First-principles data

crystal & space group & system & method & remark & result \\
\hline
a regular Si-Si bond near the interface of SiO2 on Si(001) & - & 0.2 Å into the amorphous SiO2 from interface 2, total charge 0, reaction: Si-Si + H2O → Si-OH + H-Si & HISS & one path at one site in one model; the bonds that change differ from those named; an end point may not be fully relaxed; not checked against measurements & forward barrier height 2.55 eV; reverse reaction barrier 2.13 eV; energy of reaction (final minus initial state) 0.42 eV \\
electron-impact fragmentation of GaClI$_2$ gas into the cation GaI$_2$⁺ and the atomic anion Cl⁻ & - & - & PBE0-D3(BJ)//ωB97X-D3(BJ) & not checked against measurements & thermochemical threshold at 0 K 7.82 eV \\
O-site vacancy defect within a 180° ferroelectric domain wall lying in the (10$\bar{1}$0) plane of wurtzite ZnO & - & IDB* zigzag wall, q = +2, 201 Å² of wall per defect, wall kept planar as it moves & r2SCAN+rVV10 & not checked against measurements & domain-wall propagation barrier in the absence of the defect, at equal wall area 2.947 eV \\
RuAl & Pm-3m & free-standing 1.12 nm thick (111) film, 13 atomic layers, both faces Al-terminated & PBEsol on rescaled r2SCAN geometries & not checked against measurements & E − E$_{bulk}$ per atom (0 K, μ of excess atoms set to that of metallic Al) 0.308 eV per atom; excess energy per unit nominal surface area at 0 K with metallic aluminum as the reference for surplus atoms 2.09 J/m^2 \\
elementary step CH$_3$Br* → CH$_3$* + Br* on Si-terminated MoSi$_2$(10$\bar{1}$1) (hexagonal phase) & - & - & harmonic transition-state theory on RPBE//rev-vdW-DF2 & the surface itself rearranges & log10 of the backward rate constant in site⁻¹ s⁻¹ at 300 °C and unit coverages -9.1 \\
amorphous oxide of In and Zn in the atomic ratio 1:3 & - & O atom (neighbours Zn at 1.95 Å (which has 5 O), Zn at 1.96 Å (4 O), Zn at 1.97 Å (5 O), Zn at 1.97 Å (4 O)), no defects, quench #2, broadening = 1 eV, energy calibrated to expt. ZnO peak & r2SCAN with a full core hole & not checked against measurements; a learned potential made the glass & X-ray absorption cross-section σ at O K-edge peak 1 of 3 0.98 Mb; cross section at the 2nd of 3 maxima in the O K-edge NEXAFS 1.00 Mb; O K-edge NEXAFS cross section at the 3rd of 3 maxima 0.45 Mb \\
gaseous LaFCl2 & - & - & PBE0-D3(BJ) & - & r(La-F) between the central atom and the ligand 2.066 Å; r(La-Cl) between the central atom and the ligand 2.594 Å; IAO net atomic charge on the central lanthanum atom 1.34 e; q$_{Bader}$(La), central atom 2.17 e \\
Tl$_5$Ca$_3$ & Cmcm & relaxed using the r2SCAN functional, b the shortest axis and c the longest & HSE06 + Boltzmann transport with a constant mean free path & the same calculation in r2SCAN missed its lab check & Hall carrier concentration n$_H$ at 295 K (from the magnitude of the mean R$_H$) 4.46 ×10²² cm⁻³; μ$_H$(295 K) per nm of mean free path 0.542 cm2/V·s \\
4H-SiC(0001) surface whose top silicon atoms each carry one chemisorbed OH & - & O atom (bonded to O of the surface; accepting 2 H bonds from O) of adsorbed atomic O, θ = 1.02 nm⁻² & r2SCAN ΔSCF on r2SCAN+rVV10 geometries & an idealized termination; at best metastable, as a reacted form is lower; less sure, as electrons probably drifted into a level that the hole pulls down & O 1s core ionization energy (relative to the vacuum level of the surface with no adsorbate, calibrated using one experimental peak) 536.27 eV \\
polar orthorhombic (Pca21) ZrO2 with Nd on 6.25% of the cation sites and compensating vacancies on 1.56% of the O sites & - & (001) film at +2% biaxial strain, one quasi-random Zr30Nd2O63 cell & r2SCAN+rVV10 & not checked against measurements & mean strain-clamped static permittivity, electronic plus ionic 28.3; out-of-plane static dielectric constant at fixed strain 30.6; mean high-frequency relative permittivity 4.98; clamped static relative permittivity along a (long axis) 22.8; static dielectric constant along b at fixed strain 31.4; ε$_{33}$^S (static, polar axis c) 30.6 \\
unpassivated Rh(111) surface & - & reaction Co(C5H5)(CO)* → Co(C5H5)* + CO* (further dissociation; following CoCp(CO)2 → Co(C5H5)(CO)* + CO*; the grafted Co is bonded to three Rh of the surface), slab model with a 0.99 nm² lateral cell & RPBE//r2SCAN+rVV10 & not checked against measurements; its electronic state is in doubt; r2SCAN+rVV10's magnetism here may be an artefact & activation energy barrier (E$_a$) 0.03 eV; activation energy of the reverse reaction 0.31 eV \\
ligand redistribution Al(CH$_3$)$_2$Cl(g) + Si$_2$H$_6$(g) → AlH(CH$_3$)$_2$(g) + SiH$_3$SiH$_2$Cl(g) & - & - & ωB97X-D3(BJ) & - & activation entropy ΔS‡ at 298 K and 1 bar for the singlet pathway from isolated reactants -165.9 J/(mol K); ZPE(TS) − ΣZPE(isolated reactants) for the singlet path 6.0 kJ mol⁻¹ \\
gas-phase reaction BMe2(OtBu) → BMe2(OH) + Me2C=CH2 & - & - & ωB97M-V//PBE0-D3(BJ) & not checked against measurements & one-step enthalpy of the transition state relative to the reactants at 298 K 230.3 kJ mol⁻¹; single-step Gibbs free energy barrier at 298 K and 1 bar 223 kJ mol⁻¹; single-step Gibbs free energy barrier at 500 K and 1 bar 220 kJ mol⁻¹; single-step Gibbs free energy barrier at 700 K and 1 bar 218 kJ mol⁻¹ \\
gas-phase dissociative electron attachment e⁻ + Nb(NMe2)3 → Nb(NMe2)2⁻ + NMe2 & - & - & ωB97M-V//ωB97X-D3(BJ) & not checked against measurements & thermochemical threshold at 0 K 3.02 eV \\
amorphous oxide of In and Ga in the atomic ratio 1:1 & - & O atom (bonded to 1 In and 2 Ga; 3.67 Å from the defect) at an O vacancy holding one H (charge -1; as H on metal; the missing O was bonded to 3 In; nearest metals In at 1.6 Å, In at 2.1 Å, Ga at 3.1 Å, In at 3.5 Å and In at 3.6 Å) & HSE06 on r2SCAN geometries & such values missed their lab check; a learned potential made the glass; it may ionize in a larger cell; metals trap two of the electrons, and in HSE06 such forms are almost never as stable as charge +1; the sign means little, as η is near 1 & ¹⁷O quadrupolar coupling constant C_Q -4.58 MHz \\
wurtzite BeO & P63mc & Zr on Be's site & hybrid DFT (HSE06) & a further charge may be stable & max. stable charge state q 2 e; lowest charge state that is stable -4 e \\